Q: What does r²SCAN give for neutral yttrium on the molybdenum site (YMo) in Chevrel-phase YMo6S8 (30-atom cell)?
A: The mean outward shift of the defect site's first shell of neighbours is 0.083 Å and the largest shift of a host atom is 0.430 Å.

Q: What does r²SCAN give for neutral aluminum on the nickel site (AlNi) in orthorhombic ScHf2NiCu2Al3 (space group Amm2) (36-atom cell)?
A: The mean outward shift of the defect site's first shell of neighbours is 0.106 Å and the largest shift of a host atom is 0.164 Å.

Q: What does r²SCAN give for a neutral palladium vacancy defect (VPd) (site 1 of 4) in trigonal Pd13Tl9 (space group P-3m1) (44-atom cell)?
A: The mean outward shift of the defect site's first shell of neighbours is 0.000 Å and the largest shift of a host atom is 0.048 Å.

Task: estimate the r²SCAN result for a neutral magnesium vacancy defect (VMg) (site 2 of 2) in rhombohedral Mg2IrInO6 (space group R3) (40-atom cell) (remark: not the ground state).
Answer: mean outward shift of the defect site's first shell of neighbours 0.140 Å and largest shift of a host atom 0.164 Å